Computed values

Task: estimate the DFT-LDA result for C4H10S (P1).
Answer: theoretical E_g 3.58 eV